Compound, System, Functional, Remark, "ΔEa,app (covered − clean), with gas-phase reference states [eV]"
reaction MoCp(CO)2(NO)* → MoCp(CO)(NO)* + CO* on Mo(110) precovered with 1.1 (Cp) per nm², 1.75 nm² of surface per periodic cell, r²SCAN+rVV10//rev-vdW-DF2, "the same calculation in rev-vdW-DF2 missed its lab check on clean surfaces' barriers; the barrier may be too high, as the path starts above the reactants' lowest state; the clean surface's value is doubtful", 0.14
reaction Ir(acac)(CO)2* + O* → Ir(CH3C(O)CC(CH3)O)(CO)2* + OH* on Ir(111) precovered with 5.0 O per nm², "1.61 nm² cell, acac: acetylacetonate", rev-vdW-DF2, this method missed its lab check on clean surfaces' barriers; the clean surface's cell may differ in width, 1.05
reaction Ru(acac)2(CO)2* → Ru(CH3C(O)CHC(CH2)O)(acac)(CO)2* + H* on Ru(0001) precovered with 7.5 H per nm², "1.59 nm² cell, acac: acetylacetonate", RPBE//rev-vdW-DF2, -, 0.46
SiH3N(CH3)2* dissociation to SiH2N(CH3)2* and H* on the Ni/Si-terminated NiSi(111) surface with 2.6 preadsorbed Si atoms per nm², 1.16 nm² of surface per periodic cell, optB88-vdW//rev-vdW-DF2, the same calculation in rev-vdW-DF2 missed its lab check on clean surfaces' barriers; the saddle is mainly another motion than the bond's breaking; the clean surface's value is doubtful; it binds differently on the clean surface, 0.66
dissociation step O2(a) → 2 O(a) over Rh(111) with an adlayer of 3.0 CH2CHCH2 per nm², 1.01 nm² of surface per periodic cell, RPBE//rev-vdW-DF2, the clean surface's value is doubtful, 0.06
reaction Cu(dmap)2* → Cu(CH3N(CH3)CH2C(CH3)O)(dmap)* + H* on Al-terminated θ-CuAl2(001) precovered with 21.9 Cu per nm², "1.83 nm² cell, dmap: 1-dimethylamino-2-propoxide", RPBE//rev-vdW-DF2, "the layer has a lower arrangement that the search missed; the barrier may be far too high, as the path may not begin at the reactant's lowest pose; the surface itself rearranges; the layer rearranges into a lower form than its reference; the layer is metastable; it binds differently on the clean surface", 0.70
"MoF6* dissociation to MoF5* + F* over F-precovered (9.7 nm⁻²), Si-terminated tetragonal MoSi2(112)", 1.24 nm² of surface per periodic cell, rev-vdW-DF2, "this method missed its lab check on clean surfaces' barriers; the barrier may be too high, as the path starts above the reactants' lowest state; the surface itself rearranges; the layer rearranges into a higher form than its reference, and a lower one may exist; may include a further rebuilding of the surface; the clean surface's value is doubtful", 1.74
reaction Ni(iPr-amd)2* → Ni(CH3CH(CH2)NC(CH3)NCH(CH3)CH3)(iPr-amd)* + H* on Al/Ni-terminated NiAl(110) precovered with 8.5 H per nm², "1.64 nm² cell, iPr-amd: N,N'-diisopropylacetamidinate", RPBE//rev-vdW-DF2, the clean surface was searched harder than the layer; it binds differently on the clean surface, 0.95
reaction Ti(CH3)2Cp2* → Ti(cyclo[CCHCHCHCH])(CH3)2(Cp)* + H* on Si-terminated C54-TiSi2(111) precovered with 17.6 Ti per nm², 1.82 nm² of surface per periodic cell, rev-vdW-DF2, "this method missed its lab check on clean surfaces' barriers; the program warned about an electronic state; the barrier may be too low, as DFT didn't follow the whole path; the clean surface was searched harder than the layer; it binds differently on the clean surface", -3.09